{"formula": "Pd5SnSi (112)", "sg": "No. 123", "xc": "r²SCAN", "WF [eV]": 4.76}
{"formula": "Y3SnC (210)", "sg": "No. 221", "xc": "r2SCAN+rVV10", "WF [eV]": 3.23}